First-principles data

Ba₃LaInO₆ (barium lanthanum indium oxide) (R3̄c) (calculated at 600 K) was studied in r²SCAN, where its lattice thermal conductivity along the a axis within a single 100 nm grain equals 1.3 W m⁻¹ K⁻¹, its lattice thermal conductivity κL of an individual 100 nm crystallite along the b axis equals 1.3 W m⁻¹ K⁻¹ and its lattice contribution to the thermal conductivity along c within one grain of size 100 nm equals 2.3 W m⁻¹ K⁻¹.
SrAuScS₃ (strontium gold scandium sulfide) (P2₁/m) (calculated at 300 K) was studied in r²SCAN (remark: metallic, and in good metals electrons carry most of the heat; the lattice part leaves out scattering by electrons, so may be too high), where its lattice thermal conductivity along the a axis within a single 100 nm grain equals 0.88 W m⁻¹ K⁻¹, its lattice thermal conductivity κL of an individual 100 nm crystallite along the b axis equals 3.6 W m⁻¹ K⁻¹ and its lattice contribution to the thermal conductivity along c within one grain of size 100 nm equals 0.70 W m⁻¹ K⁻¹.
HfZr₂Ni₄Sb₄ (hafnium zirconium nickel antimonide) (I4̄2m) (calculated at 600 K) was studied in r²SCAN, where its lattice thermal conductivity along the a axis within a single 100 nm grain equals 2.7 W m⁻¹ K⁻¹, its lattice thermal conductivity κL of an individual 100 nm crystallite along the b axis equals 2.7 W m⁻¹ K⁻¹ and its lattice contribution to the thermal conductivity along c within one grain of size 100 nm equals 2.8 W m⁻¹ K⁻¹.
CuZnF₄ (copper zinc fluoride) (C2/c) (calculated at 300 K) was studied in r²SCAN, where its lattice thermal conductivity along the a axis within a single 100 nm grain equals 3.0 W m⁻¹ K⁻¹, its lattice thermal conductivity κL of an individual 100 nm crystallite along the b axis equals 1.4 W m⁻¹ K⁻¹ and its lattice contribution to the thermal conductivity along c within one grain of size 100 nm equals 2.7 W m⁻¹ K⁻¹.